Simulation summary

amorphous hydrogenated silicon carbide (a-SiC:H) containing 42 at.% hydrogen (Si₄₀C₄₄H₆₀ model), reaction Si-H + CH3OH → Si-OCH3 + H2 of one molecule with one Si-H bond, at one 1.49 Å bond picked for a low transition state, with the attacked Si bonded to 1 H and 3 C, and the leaving H to 1 Si / r2SCAN+rVV10 (remark: not checked against measurements; the glass is a bond-switching model) / energy of the molecule beside the bond before it reacts (relative to the free gas and the empty glass): -0.44 eV
a-BN (sp²), reaction B-N + H2S → B-SH + H-N of one molecule with one B-N bond, at one 1.42 Å bond picked as typical, with the attacked B bonded to 3 N, and the leaving N to 3 B at angles of 102° and 115° to the bond / PBE0-D3(BJ) on r2SCAN+rVV10 geometries (remark: not checked against measurements; the glass is a bond-switching model) / energy of the molecule beside the bond before it reacts (relative to the free gas and the empty glass): -0.06 eV
GeS₂ (amorphous), reaction Ge-S + NH3 → Ge-NH2 + H-S of one molecule with one Ge-S bond, at one 2.21 Å bond picked as typical, with the attacked Ge bonded to 4 S, and the leaving S to 2 Ge at an angle of 99° to the bond / r2SCAN+rVV10 (remark: not checked against measurements; a learned potential made the glass) / energy of the molecule beside the bond before it reacts (relative to the free gas and the empty glass): -0.69 eV
hydrogenated amorphous silicon (a-Si:H) containing 10% hydrogen (H₁₂Si₁₀₈ supercell), reaction Si-H + HBr → Si-Br + H2 of one molecule with one Si-H bond, at one 1.49 Å bond picked for a low transition state, with the attacked Si bonded to H at 1.49, Si at 2.32, Si at 2.32 and Si at 2.35 Å, and the leaving H to 1 Si / r2SCAN+rVV10 (remark: not checked against measurements; a learned potential made the glass; some cells of the glass have a lower form) / energy of the molecule beside the bond before it reacts (relative to the free gas and the empty glass): -0.11 eV
porous OSG low-k dielectric (SiCOH) with Si:CH3 = 3:2 (represented by Si₂₇C₁₈O₄₅H₅₄), reaction Si-CH3 + H2S → Si-SH + CH4 of one molecule with one Si-CH3 bond, at one 1.84 Å bond picked as typical, with the attacked Si bonded to O at 1.62, O at 1.62, O at 1.64 and C at 1.84 Å, and the leaving C to H at 1.09, H at 1.09, H at 1.10 and Si at 1.84 Å at angles of 111°, 111° and 111° to the bond / PBE0-D3(BJ) on r2SCAN+rVV10 geometries (remark: not checked against measurements; the glass is a bond-switching model) / energy of the molecule beside the bond before it reacts (relative to the free gas and the empty glass): -0.36 eV
La₂O₃ (amorphous), reaction La-O + H2 → La-H + H-O of one molecule with one La-O bond, at one 2.39 Å bond picked for a low transition state and for a low product, with the attacked La bonded to 6 O, and the leaving O to 3 La at angles of 105° and 106° to the bond / rev-vdW-DF2 on r2SCAN+rVV10 geometries (remark: not checked against measurements; a learned potential made the glass; the search is unsure in glasses with a metal) / energy of the molecule beside the bond before it reacts (relative to the free gas and the empty glass): 0.14 eV